Computed values

the gas-phase dissociative electron attachment e⁻ + Ti(OMe)4(OH2) → Ti(OMe)3(OH2)⁻ (as loosely held pieces) + OCH3 / PBE0-D3(BJ)//ωB97X-D3(BJ) (remark: not checked against measurements; a ground state's spin is unsure) / thermochemical threshold energy at 0 K 3.75 eV
the reaction Al(dmap)(CH3)* → Al(CH3)* + dmap* on Cu(111), dmap: 1-dimethylamino-2-propoxide / r²SCAN+rVV10//rev-vdW-DF2 (remark: this method puts whole depositions too far uphill) / reaction energy (each species adsorbed separately) 0.84 eV
4H-SiC, Ni replacing C, 4H polytype, quasi-cubic C site, charge q = 0, defect density 1 × 10²⁰ cm⁻³, orientation-averaged / r²SCAN + T-matrix and Boltzmann transport (remark: this method missed its lab check) / reduction of the lattice thermal conductivity at 300 K 72 % / added thermal resistivity at 300 K 5.9 m K/kW
alpha-quartz SiO2 in P3_221, Pb replacing Si, μ_tot(q = 0) = 0 μB, μ_tot(q = -1) = 1 μB / HSE06 / transition level above valence band (0/-1) 4.74 eV / transition level below conduction band (0/-1) 3.09 eV
HfO2 with the monoclinic P21/c structure, Fe acceptors on 6.25% of the cation sublattice, O-site vacancies (1.56%) providing charge compensation, zero external stress, random alloy modelled by one Hf30Fe2O63 SQS / r²SCAN (remark: not checked against measurements) / shortest edge of the pseudocubic cell 5.114 Å / middle edge of the pseudocubic cell 5.159 Å / longest edge of the pseudocubic cell 5.293 Å
α-Al2O3 in R-3c, Y replacing Al, μ_tot(q = +1) = 1 μB, μ_tot(q = 0) = 0 μB / r²SCAN (remark: one charge would lose its carrier to a band; depends on the cell's size) / mass-weighted displacement ΔQ between the charge states (+1/0) 0.52 amu^½ Å / largest displacement of an atom between the charge states (+1/0) 0.04 Å
heavily tantalum-doped β-Ga2O3 (C2/m) with dopants occupying 4.17% of the gallium sites (1.6×10²¹ atoms/cm³), neutral dopant in a periodic supercell, site coordinated by 6 O, undoped r2SCAN lattice parameters, without SOC / HSE06 on r²SCAN geometries (remark: not checked against measurements) / shift on doping of the lowest level into which the conduction band edge splits (majority spin) -0.653 eV / spectral weight of the lowest level into which the conduction band edge splits (majority spin) 8 % / shift on doping of the second-lowest level into which the conduction band edge splits (majority spin) -0.086 eV / spectral weight of the second-lowest level into which the conduction band edge splits (majority spin) 90 %
amorphous In-Ga-Zn-O (In:Ga:Zn = 2:1:1), In atom (bonded to 6 O at 2.07 to 2.41 Å), defect-free quenched configuration #5 / r²SCAN (remark: such values missed their lab check, which had only other elements; a learned potential made the glass) / quadrupole coupling C_Q of ¹¹⁵In 280 MHz / field-gradient asymmetry η 0.39
isolated neutral Mg–Cu atom pair, pair energy minus the sum of the isolated-atom energies, lowest state found / scalar-relativistic Hartree-Fock (remark: not checked against measurements) / interaction energy (1 Å apart) 54.84 eV / interaction energy (1.1 Å apart) 34.75 eV / interaction energy (1.2 Å apart) 22.65 eV / interaction energy (1.3 Å apart) 15.22 eV / interaction energy (1.4 Å apart) 10.49 eV / interaction energy (1.5 Å apart) 7.355 eV
gas-phase reaction B(CH3)3 + HCOOH → B(CH3)2(OCHO) + CH4 / r²SCAN-D4//ωB97X-D3(BJ) / reaction enthalpy at 298 K -110.3 kJ/mol
TiN(111), with a full layer of F in the places of the next N versus amorphous SiO2 with 4.1 OH per nm², initial uptake of tricarbonyl(trimethylenemethane)ruthenium after the inhibitor (dimethylamino)trimethylsilane (100 Pa; a layer with a one-molecule gap in each cell wherever it stays), under 10 Pa of precursor / transition-state theory on optB88-vdW//r²SCAN+rVV10 (no better than guessing on published processes) (remark: r2SCAN+rVV10 missed its lab check on sticking probabilities; first steps on ideal surfaces, not a film's selectivity; one patch of a glass that a learned potential made; the limits are for a further step that takes 1 s or no time; the reference surface relaxed to a lower form; the slab has a lower form; this approach missed its lab check on selectivity; uptake on F-covered TiN may be too high; uptake on SiO2 is rough) / lower limit of log10 of the uptake rate on F-covered TiN over that on SiO2 (250 °C) -2.2 / upper limit of log10 of the uptake rate on F-covered TiN over that on SiO2 (250 °C) -0.1
rearrangement of Ti(NH2)F3* into Ti(HF)(NH)F2* on the N/Ti termination of TiN(100) / optB88-vdW//rev-vdW-DF2 (remark: this method puts whole depositions too far uphill) / reaction energy (each species adsorbed separately) 2.53 eV